First-principles data

Compound	Symmetry	Case	Method	Remark	Result	experiment
CO2-I	-	at 6 GPa	HSE06+D3	-	lattice constant a 5.130 angstrom; D_calc 2.166 g/cm³; mean nearest-neighbour distance 1.158 angstrom; smallest first-neighbour distance of carbon 1.158 angstrom; maximum first-shell bond length around carbon 1.158 angstrom; ΔV/V_0 -26.24 %	CO2 (cubic, Pa-3) at ambient pressure: a = 5.64 Å; CO2 (solid, Pa-3) at ambient pressure: density 1.565 g/cm³ (193 K)
Si2CGe	Pmc21	-	PBEsol+SOC	-	density of states within about 0.2 eV of the Fermi energy 0.084 states/eV per atom	-
AgAlTiSe4	I-4	-	SCAN	-	E_form -0.8 eV per atom	-
VPtS2Te2	P2/m	-	r2SCAN+D3(BJ)	-	E_form -0.6 eV per atom	-
W2Ru5Al	Amm2	-	GGA-PBEsol	-	mean atomic volume 14 Å^3/atom	-
CuNiAgIn	Pmm2	-	DFT-LDA	-	density of states within about 0.2 eV of the Fermi energy 0.444 states/eV per atom	-
Pb5HgS6	C2/m	(001) biaxial strain, ε = -1.6%	r2SCAN meta-GGA	doubtful	directional harmonic mean hole mass ⟨1/m_h*⟩⁻¹ 0.244 m0	-
ordered ZrCuSi0.75Ge0.25	Pm	-	r2SCAN meta-GGA	-	D_calc 6.884 g/cm³; mean nearest-neighbour distance 2.509 angstrom; lattice constant a 6.525 angstrom; b 3.937 angstrom; unit-cell edge length c 7.287 angstrom; β (conventional cell) 90.06 deg	-
PbAgTeF	P4/nmm	-	GGA-PBEsol	-	static k value 63	-
SrBaZrVO6	F-43m	-	DFT-LDA	doubtful: it includes the strain energy of another functional's geometry	E_form -3.4 eV per atom	-
ordered Cs0.5Rb0.5O	C2/c	-	GGA-PBEsol	-	mean atomic volume 24 Å^3/atom	-
UCu2P2O10	C2/m	+3% biaxial strain in the (010) plane	GGA-PBEsol	-	net spin moment 0.0 Bohr magnetons per atom	-